DFT results

scalar-relativistic ωB97M-V predicts that an isolated pair of neutral Lu and Tl atoms (lowest electronic state found, relative to the separate atoms) (remark: not checked against measurements) has an interaction energy (0.45 Å apart) of 7622.3 eV, an interaction energy (0.5 Å apart) of 5357.9 eV, an interaction energy (0.6 Å apart) of 2725.4 eV, an interaction energy (0.7 Å apart) of 1501.6 eV, an interaction energy (0.8 Å apart) of 866.1 eV and an interaction energy (0.9 Å apart) of 517.4 eV.

scalar-relativistic LDA predicts that an isolated system of one neutral silver atom and one neutral iodine atom (lowest electronic state found, relative to the separate atoms) (remark: not checked against measurements) has an interaction energy (0.35 Å apart) of 9197.3 eV, an interaction energy (0.4 Å apart) of 6386.8 eV, an interaction energy (0.45 Å apart) of 4632.2 eV, an interaction energy (0.5 Å apart) of 3440.3 eV, an interaction energy (0.6 Å apart) of 1948.6 eV and an interaction energy (0.7 Å apart) of 1128.5 eV.

scalar-relativistic PBE0 gives an isolated system of one neutral chlorine atom and one neutral tellurium atom (lowest electronic state found, relative to the separate atoms) (remark: not checked against measurements) an interaction energy (1.2 Å apart) of 70.83 eV, an interaction energy (1.3 Å apart) of 46.74 eV, an interaction energy (1.4 Å apart) of 29.90 eV, an interaction energy (1.5 Å apart) of 18.32 eV, an interaction energy (1.6 Å apart) of 10.50 eV and an interaction energy (1.8 Å apart) of 1.913 eV.

scalar-relativistic ωB97M-V gives an isolated pair of neutral Cs and Pt atoms (lowest electronic state found, relative to the separate atoms) (remark: not checked against measurements; lacks spin-orbit coupling, which matters here) an interaction energy (1.2 Å apart) of 137.7 eV, an interaction energy (1.3 Å apart) of 87.26 eV, an interaction energy (1.4 Å apart) of 55.17 eV, an interaction energy (1.5 Å apart) of 34.47 eV, an interaction energy (1.6 Å apart) of 21.00 eV and an interaction energy (1.8 Å apart) of 6.544 eV.

scalar-relativistic ωB97M-V predicts that an isolated system of one neutral boron atom and one neutral tin atom (lowest electronic state found, relative to the separate atoms) (remark: not checked against measurements) has an interaction energy (0.9 Å apart) of 72.30 eV, an interaction energy (1 Å apart) of 46.91 eV, an interaction energy (1.1 Å apart) of 30.81 eV, an interaction energy (1.2 Å apart) of 20.11 eV, an interaction energy (1.3 Å apart) of 12.77 eV and an interaction energy (1.4 Å apart) of 7.679 eV.

scalar-relativistic Hartree-Fock predicts that an isolated system of one neutral molybdenum atom and one neutral xenon atom (lowest electronic state found, relative to the separate atoms) (remark: not checked against measurements) has an interaction energy (2.4 Å apart) of 2.464 eV, an interaction energy (2.6 Å apart) of 1.403 eV, an interaction energy (2.8 Å apart) of 0.848 eV, an interaction energy (3 Å apart) of 0.541 eV, an interaction energy (3.25 Å apart) of 0.326 eV and an interaction energy (3.5 Å apart) of 0.202 eV.

scalar-relativistic CCSD(T) predicts that an isolated system of one neutral scandium atom and one neutral tellurium atom (lowest electronic state found, relative to the separate atoms) (remark: not checked against measurements) has an interaction energy (0.7 Å apart) of 621.3 eV, an interaction energy (0.8 Å apart) of 393.1 eV, an interaction energy (0.9 Å apart) of 260.7 eV, an interaction energy (1 Å apart) of 177.5 eV, an interaction energy (1.1 Å apart) of 121.2 eV and an interaction energy (1.2 Å apart) of 81.65 eV.

scalar-relativistic PBE0 predicts that an isolated pair of neutral Al and Sn atoms (lowest electronic state found, relative to the separate atoms) (remark: not checked against measurements) has an interaction energy (2 Å apart) of 0.564 eV, an interaction energy (2.2 Å apart) of -1.190 eV and an interaction energy (2.4 Å apart) of -1.994 eV.

scalar-relativistic PBE0 gives an isolated pair of neutral Mg and Cr atoms (lowest electronic state found, relative to the separate atoms) (remark: not checked against measurements) an interaction energy (1 Å apart) of 64.21 eV, an interaction energy (1.1 Å apart) of 42.08 eV, an interaction energy (1.2 Å apart) of 28.12 eV, an interaction energy (1.3 Å apart) of 19.41 eV, an interaction energy (1.4 Å apart) of 13.64 eV and an interaction energy (1.5 Å apart) of 9.747 eV.

scalar-relativistic Hartree-Fock gives an isolated system of one neutral potassium atom and one neutral hafnium atom (lowest electronic state found, relative to the separate atoms) (remark: not checked against measurements; lacks spin-orbit coupling, which matters here) an interaction energy (1.6 Å apart) of 18.17 eV, an interaction energy (1.8 Å apart) of 9.717 eV, an interaction energy (2 Å apart) of 5.437 eV, an interaction energy (2.2 Å apart) of 3.201 eV, an interaction energy (2.4 Å apart) of 1.968 eV and an interaction energy (2.6 Å apart) of 1.230 eV.

scalar-relativistic Hartree-Fock gives an isolated system of one neutral fluorine atom and one neutral barium atom (lowest electronic state found, relative to the separate atoms) (remark: not checked against measurements) an interaction energy (0.5 Å apart) of 967.4 eV, an interaction energy (0.6 Å apart) of 563.0 eV, an interaction energy (0.7 Å apart) of 349.1 eV, an interaction energy (0.8 Å apart) of 215.6 eV, an interaction energy (0.9 Å apart) of 129.1 eV and an interaction energy (1 Å apart) of 76.68 eV.

scalar-relativistic r2SCAN predicts that an isolated pair of neutral Xe and Au atoms (lowest electronic state found, relative to the separate atoms) (remark: not checked against measurements) has an interaction energy (2.6 Å apart) of 0.019 eV and an interaction energy (2.8 Å apart) of -0.113 eV.